Computed values

## Pt7Ag5 in Pmm2, neutral Pt vacancy defect (site 2 of 5), 36-atom supercell, Pt-rich conditions
OFR2 results
remark: doubtful: it includes the strain energy of another functional's geometry
defect formation energy: 1.0 eV

## Sr5InAl8 in R-3m, Ca substituting for Sr (18-fold site), 1/20 substitution
mTASK results
density of states within about 0.4 eV of the Fermi level: 0.342 states/eV per atom

## Sr4CdCuP2As2 in Cm
SevenNet-0 (machine-learned potential) results
energy of formation: -0.9 eV per atom

## SnGeSSe in P21/m, free-standing 2D crystal, thickness 1 layer
LDA results
ionization potential: 4.7 eV

## Hf2CoNi6 in C2/m, (001) surface, 17.8 Å film
r2SCAN results
density of states within about 0.2 eV of the Fermi level: 0.897 states/eV per atom
spin polarisation near the Fermi level: -32.69 %
largest spin moment on one atom: 1.512 μB

## CrIr2(001) in Cmcm, slab thickness = 10.6 Å
r2SCAN results
mean distance to the nearest neighbour: 2.560 Å
distance between the film's outermost nuclei: 8.556 Å
shortest distance between two atoms: 2.508 Å

## HgZnSe2 in I-42d, In substituting for Zn, 1/8 substitution
PBEsol results
substitution energy: 0.8 eV

## Zn6S5Te(100) in C2, slab thickness = 11.6 Å
PBEsol results
electron affinity: 3.8 eV

## IrPdNi2Si2 in P4mm, Al substituting for Si (next to 1 Ir, 4 Ni and 4 Pd), 1 in 8
r2SCAN results
lattice constant a: 3.494 Å
lattice constant c: 6.102 Å
mean distance from the doped site to its 9 nearest neighbours: 2.474 Å
change in volume per atom: 0.636 %

## Al4PAs3 in P3m1, (11-20) surface, 7.9 Å film
WC results
ionization potential: 5.6 eV

## MgNiO3 in R-3
HSE06 results
mean electron mass: 2.81 electron masses

## Fe3CoNi2Ge3 in Amm2
SevenNet-l3i5 (machine-learned potential) results
volume: 12 Å³ per atom

## K3NaZn2Sn2 in Pm, neutral K vacancy defect (site 3 of 3), cell size N_atoms = 32
vdW-DF2 results
remark: doubtful: the moment doesn't fit the electron count, so bands are partly filled on this k-mesh
net spin moment of the cell: 0.564 μB
largest spin moment on one atom: 0.067 μB

## MgSc2O(11-20) in R3m, slab thickness = 9.6 Å
r2SCAN results
mean distance to the nearest neighbour: 2.375 Å
distance between the film's outermost nuclei: 8.148 Å
shortest distance between two atoms: 2.019 Å

## Ag2SbF8(100) in C2/m, slab thickness = 10.0 Å
r2SCAN+D3(BJ) results
density of states within about 0.2 eV of the Fermi level: 0.301 states/eV per atom

## Ba2UCu2S5 in C2/m, neutral interstitial Li, cell size N_atoms = 30
PBEsol results
largest shift of a host atom: 0.346 Å

## Ni2BrCl3 in P1
r2SCAN+rVV10 results
volume: 21 Å³ per atom

## TaPd in P4/nmm, Bi substituting for Ta, 1 in 16
MVS results
density of states within about 0.4 eV of the Fermi level: 0.480 states/eV per atom

## MgYPt2 in Fm-3m, neutral Pt vacancy defect, 32-atom supercell, elemental reference states
BEEF-vdW results
remark: doubtful: it includes the strain energy of another functional's geometry
defect formation energy: 1.5 eV

## MgBi2O4(010) in C2/m, slab thickness = 8.4 Å
HSEsol results
ionization potential: 5.9 eV

## BaAu2GaAl in P4/nmm, (100) surface, 6.9 Å film
PBEsol results
work function: 3.3 eV

## CaTiO3 in R-3, (10-11) surface, 13.1 Å film
PBEsol results
ionization potential: 5.1 eV

## Li4Al2GaBSe8 in C2
r2SCAN results
mean electron mass: 0.46 electron masses

## SrPt2Zn4 in P42/mnm
r2SCAN-L results
density of states within about 0.4 eV of the Fermi level: 0.296 states/eV per atom

## LaTlSeTe(11-20) in R3m, slab thickness = 6.7 Å
HSE06 results
mean distance to the nearest neighbour: 2.987 Å
distance between the film's outermost nuclei: 4.765 Å
shortest distance between two atoms: 2.782 Å

## Hf2VS4Te2, N substituting for S (next to 1 Hf and 2 V) in a sheet, 1 in 12
PBEsol results
density of states within about 0.4 eV of the Fermi level: 0.394 states/eV per atom
spin polarisation near the Fermi level: 52.63 %
net spin moment of the cell: 3.452 μB
largest spin moment on one atom: 1.272 μB

## BaYCu2Ge2 in P-3m1, neutral Y vacancy, 24-atom cell
mBEEF results
density of states within about 0.4 eV of the Fermi level: 0.457 states/eV per atom

## PbN3Br(010) in Pnma, slab thickness = 8.4 Å
WC results
remark: doubtful: it includes the strain energy of another functional's geometry
surface energy: 0.2 J/m²

## La4Pd2Sn5(110) in C2/m, slab thickness = 4.3 Å
r2SCAN+SOC results
remark: doubtful: it includes the strain energy of another functional's geometry
surface energy: 1.0 J/m²

## Sn4GeSi7 in P1, Bi substituting for Sn (site 2 of 4), 1/12 substitution
r2SCAN+SOC results
remark: doubtful: it includes the strain energy of another functional's geometry
substitution energy: 1.0 eV

## TaNb2Mo9 in Immm
PET-OMAD-S (machine-learned potential) results
bulk modulus: 237 GPa

## Ti2FeCoSb2 in P-4m2, Nb substituting for Ti, 1/8 substitution
PBEsol+DMFT results
largest lasting moment of a d shell in the paramagnet: 0.701 μB
largest instantaneous moment of a d shell: 1.776 μB